tetragonal LaGaAl₃ (100) (I4mm), 8.5 Å slab by PET-OMAD-S (machine-learned potential) -> surface energy 0.79 J/m2
monoclinic HfTaCrN₃ (C2/m) by HISS (remark: doubtful) -> volume 10.5 Å³/atom